Within HSE06, FeMn3Hf2 (R-3m) (remark: doubtful: the average over energy may be far from the value at the Fermi level itself, and can even change the other way) is found to have a near-Fermi-level density of states (DOS, window half-width ≈ 0.4 eV) of 0.435 states/eV per atom.

A Mn substitutional on Ir in L12 Ir3Ta (Pm-3m) (1 in every 24 substituted) was studied in r²SCAN, where its near-Fermi-level density of states (DOS, window half-width ≈ 0.4 eV) equals 0.356 states/eV per atom, its near-E_F spin polarization equals -0.78 % and its largest local spin magnetic moment μ_spin equals 3.454 μ_B.

A neutral vacancy on the Y sublattice (12-fold site) in Bi2GaY6 (P-62m) (27-atom supercell) was studied in r²SCAN, where its near-Fermi-level density of states (DOS, window half-width ≈ 0.4 eV) equals 1.084 states/eV per atom.

InIr2Ti (I4/mmm) was studied in GGA-PBEsol, where its near-Fermi-level density of states (DOS, window half-width ≈ 0.4 eV) equals 0.319 states/eV per atom.

Bi3Sb5P6Se2 (Cm) was studied in r²SCAN (remark: doubtful: it relaxed to a cell whose proportions differ from the given one's by over 8%), where its near-Fermi-level density of states (DOS, window half-width ≈ 0.4 eV) equals 0.288 states/eV per atom and its alloy formation enthalpy from the Pm parent compounds Bi4P3Se and Sb4P3Se equals -7.098 meV atom⁻¹.

Within r2SCAN+rVV10, Hg substituting for In in InFeF3 (Pm-3m) (1 in 8) (remark: doubtful: the cells may be in different spin or electronic states, so their differences needn't come from the stated change) is found to have a near-Fermi-level density of states (DOS, window half-width ≈ 0.4 eV) of 0.483 states/eV per atom.

Mo3Ir (Pm-3n) was studied in optPBE-vdW, where its near-Fermi-level density of states (DOS, window half-width ≈ 0.4 eV) equals 1.146 states/eV per atom.

Within r2SCAN+rVV10, a Pb substitutional on Mg in Pd5YMg2 (I4/mmm) (1 in every 8 substituted) is found to have a near-Fermi-level density of states (DOS, window half-width ≈ 0.4 eV) of 0.318 states/eV per atom.

Within r²SCAN, neutral antisite vanadium on the Ge sublattice in WV6Ge (Pm-3) (32-atom supercell) is found to have a near-Fermi-level density of states (DOS, window half-width ≈ 0.4 eV) of 0.947 states/eV per atom.

Within r²SCAN, CaPdZn2Ge (C2) is found to have a near-Fermi-level density of states (DOS, window half-width ≈ 0.4 eV) of 0.438 states/eV per atom.

A Zn substitutional on In (site 1 of 2) in In3Te4 (R-3m) (1 in every 12 substituted) was studied in r2SCAN+D3(BJ) (remark: doubtful), where its near-Fermi-level density of states (DOS, window half-width ≈ 0.4 eV) equals 0.208 states/eV per atom.

Within HSEsol, a neutral vacancy on the Pt sublattice (next to 4 Au and 8 Pt) in AuPt3 (Pmmm) (32-atom supercell) is found to have a near-Fermi-level density of states (DOS, window half-width ≈ 0.4 eV) of 0.877 states/eV per atom.

Within rVV10, a neutral vacancy on the Zr sublattice (site 2 of 2) in TaZr2HfSe8 (P2/m) (24-atom supercell) (remark: doubtful: the cell, or its vacuum, may be too small for this result) is found to have a near-Fermi-level density of states (DOS, window half-width ≈ 0.4 eV) of 0.377 states/eV per atom.

A Ti substitutional on Hf in Ni2HfB2 (I4/mmm) (1 in every 5 substituted) was studied in HSE12s, where its near-Fermi-level density of states (DOS, window half-width ≈ 0.4 eV) equals 0.361 states/eV per atom.

Zn substituting for Co in TaIrCo4 (F-43m) (1 in 16) was studied in r²SCAN, where its near-Fermi-level density of states (DOS, window half-width ≈ 0.4 eV) equals 0.908 states/eV per atom, its near-E_F spin polarization equals -55.72 %, its total magnetic moment per cell equals 27.14 μ_B and its largest local spin magnetic moment μ_spin equals 1.937 μ_B.

Within HSE06, a neutral vacancy on the Sn sublattice in SnGe7 (Imm2) (32-atom supercell) is found to have a near-Fermi-level density of states (DOS, window half-width ≈ 0.4 eV) of 0.123 states/eV per atom.

Within GGA-PBEsol, NiCuZr4 (I422) is found to have a near-Fermi-level density of states (DOS, window half-width ≈ 0.4 eV) of 1.144 states/eV per atom.

Within LDA, FeMn7 (Fm-3m) is found to have a near-Fermi-level density of states (DOS, window half-width ≈ 0.4 eV) of 1.435 states/eV per atom and a largest local spin magnetic moment μ_spin of 0.000 μ_B.

Within HSE06, AlV2TaNb2 (C2/m) is found to have a near-Fermi-level density of states (DOS, window half-width ≈ 0.4 eV) of 0.746 states/eV per atom.

Within optB88-vdW, Cu4Pt3 (R3) is found to have a near-Fermi-level density of states (DOS, window half-width ≈ 0.4 eV) of 0.657 states/eV per atom.

Au substituting for Pd (next to 12 Pd) in TiPd7 (C2/m) (1 in 28) was studied in r²SCAN, where its near-Fermi-level density of states (DOS, window half-width ≈ 0.4 eV) equals 0.770 states/eV per atom.

Within r²SCAN, Cu2YAs2 (P-3m1) is found to have a near-Fermi-level density of states (DOS, window half-width ≈ 0.4 eV) of 0.444 states/eV per atom.

Nb3ZrC3 (R3m) was studied in vdW-DF-C09, where its near-Fermi-level density of states (DOS, window half-width ≈ 0.4 eV) equals 0.557 states/eV per atom.

Within WC, alpha-diplatinum silicide is found to have a near-Fermi-level density of states (DOS, window half-width ≈ 0.4 eV) of 0.273 states/eV per atom.

Within GGA-PBEsol, Ti3MnFe2 (P4/mmm) is found to have a near-Fermi-level density of states (DOS, window half-width ≈ 0.4 eV) of 0.635 states/eV per atom, a near-E_F spin polarization of -16.15 %, a G_VRH of 88.61 GPa, an isotropic Young's modulus in the Voigt–Reuss–Hill (VRH) scheme of 232.0 GPa, a single-crystal elastic constant C11 of 378.0 GPa and a single-crystal elastic constant C12 of 120.7 GPa.

Rh6B2Sn3Bi2 (P-62m) was studied in r2SCAN+SOC, where its near-Fermi-level density of states (DOS, window half-width ≈ 0.4 eV) equals 0.407 states/eV per atom.

Si7C3Ge4 (P1) was studied in LDA, where its near-Fermi-level density of states (DOS, window half-width ≈ 0.4 eV) equals 0.093 states/eV per atom.

Within HSEsol, Al2Mo5Ti (P-4m2) is found to have a near-Fermi-level density of states (DOS, window half-width ≈ 0.4 eV) of 0.420 states/eV per atom.

Within r2SCAN-L, Ni2ZrSi2 (I4/mmm) is found to have a near-Fermi-level density of states (DOS, window half-width ≈ 0.4 eV) of 0.607 states/eV per atom.

Within r2SCAN+rVV10, a neutral Ga-on-Mn antisite in Mn2IrCo2PtGa2 (P-4m2) (32-atom cell) is found to have a near-Fermi-level density of states (DOS, window half-width ≈ 0.4 eV) of 0.407 states/eV per atom, a near-E_F spin polarization of 14.37 %, a total magnetic moment per cell of 34.86 μ_B and a largest local spin magnetic moment μ_spin of 3.575 μ_B.

NbLaPO (P4/nmm) was studied in GGA-PBEsol, where its near-Fermi-level density of states (DOS, window half-width ≈ 0.4 eV) equals 0.387 states/eV per atom.

Within GGA-PBEsol, a Pt substitutional on Ag in CuAgSr6 (P-31c) (1 in every 4 substituted) is found to have a near-Fermi-level density of states (DOS, window half-width ≈ 0.4 eV) of 0.885 states/eV per atom.